Simulation summary

Pd2AgGa2 in P-3m1, no. 164 | DFT-r2SCAN | frequency of the lowest Γ-point optical mode (negative values denote imaginary frequencies): 79.74 1/cm